Simulation summary

the gas-phase reaction Si(OMe)3(OEt) → SiH(OMe)3 + MeCHO / PBE0-D3(BJ) / magnitude of the imaginary vibrational frequency at the first-order saddle point 458 cm⁻¹ / RTS(C-H) for bond breaking 1.493 Å / RTS(Si-O) for bond breaking 2.165 Å / TS Si-H bond distance (bond being made) 1.574 Å
gas-phase reaction SiMe2Cl2 + HF → SiMeFCl2 + CH4 / PBE0-D3(BJ) / magnitude of the imaginary vibrational frequency at the first-order saddle point 878 cm⁻¹ / RTS(F-H) for bond breaking 1.231 Å / RTS(Si-C) for bond breaking 2.107 Å / TS C-H bond distance (bond being made) 1.293 Å / TS Si-F bond distance (bond being made) 1.913 Å
gas-phase reaction cyclo[C(CH2CH3)(SiCl3)CHCHCHCH] → cyclo[C(CHCH3)CHCHCHCH] + SiHCl3 / PBE0-D3(BJ) / abs(ν_imag) at the TS 411 cm⁻¹ / r(C···H) of the scissile bond in the transition structure 1.756 Å / r(Si···C) of the scissile bond in the transition structure 2.346 Å / Si···H distance in the TS geometry (bond making) 1.53 Å
the gas-phase reaction Te(tBu)2 + H2O → Te(tBu)(OH) + isobutane / PBE0-D3(BJ) / magnitude of the imaginary vibrational frequency at the first-order saddle point 1522 cm⁻¹ / RTS(O-H) for bond breaking 1.162 Å / RTS(Te-C) for bond breaking 2.728 Å / TS C-H bond distance (bond being made) 1.492 Å / TS Te-O bond distance (bond being made) 2.236 Å